Simulation summary

formula; case; functional; remark; charge state with minimum formation energy at the Si0.75Ge0.25 VBM [e]; stable charge state at the CBM of Si0.75Ge0.25 [e]
a Si dangling bond (backed by two Si and one Ge) near the interface of nitrided SiO2 on Si0.75Ge0.25(110) strained to Si; 1.0 Å into the Si0.75Ge0.25 from interface 2; TASK; "one site in one model; shallow levels aren't counted"; 0.00; -1
interstitial H near the interface of pseudomorphic Si on Si0.75Ge0.25(001); interface 1, 1.3 Å deep in Si, 2 bonded Si neighbours when charged +1, 1 when charged -1; DFT-r2SCAN; "one site in one model; shallow levels aren't counted"; 1; -1
Si dangling bond (backed by two Ge and one Si) with B in place of the Si near the interface of HfO2/SiO2 on Si0.75Ge0.25(001) strained to Si; 0.6 Å into Si0.75Ge0.25 from interface 4, the lower-side (001) Si0.75Ge0.25–SiO2 interface; DFT-r2SCAN; "one site in one model; shallow levels aren't counted"; 0.00; -1